Computed values

* LaAuAl3 (I4mm): DFT-r2SCAN shear modulus 53.7 GPa, Young's modulus 135 GPa
* LiHgVO4 (Ima2): DFT-r2SCAN net magnetic moment 0.00 μB per atom
* Cu2GeO5 (P-1): r2SCAN+rVV10 volume 10.2 Å³ per atom
* Na2Sr2OTe2 (I4/mmm): r2SCAN+rVV10 density 4.43 g/cm³, energy above competing phases 38 meV/atom, cohesive energy 3.89 eV/atom
* ordered PdIn0.75Al0.25 (Pm-3m): DFT-r2SCAN net magnetic moment 0.00 μB per atom
* Y2BiGaO6 (Cmc21): DFT-HSE06 computed least direct gap 4.55 eV
* Rb3BiBr6 (R-3c): DFT-PBE volume 43.5 Å³ per atom
* ScMgGa (P-62m): DFT-r2SCAN net magnetic moment 0.15 μB per atom
* disodium manganese diphosphate (Na2MnP2O7) (C2/c): r2SCAN+U density 2.88 g/cm³, energy above competing phases 36 meV/atom
* HfCo3Ni2 (P6/mmm): DFT-PBE formation energy -0.20 eV per atom
* LaBiO2Te (Pnma): r2SCAN+rVV10 energy above competing phases 19 meV/atom
* BaCdOS (P63mc): DD-r2SCANH with spin-orbit coupling excess of the least direct gap over the band gap by DD-r2SCANH 0.00 eV
* TaMnSi (P-62m): r2SCAN, under hydrostatic pressure bulk modulus under hydrostatic pressure 170 GPa
* InPaF6 (I4): DFT-HSE06 computed band gap 2.46 eV
* V2CrIr4Zn (P4/mmm): DFT-r2SCAN largest atomic moment 2.80 μB, magnetisation 0.00 T, size of the spin polarisation at Fermi level 0.0 %, lead of parallel spins over the best other order -36 meV per magnetic atom
* Cs2InAsI6 (Fm-3m): r2SCAN+rVV10 formation energy -0.94 eV per atom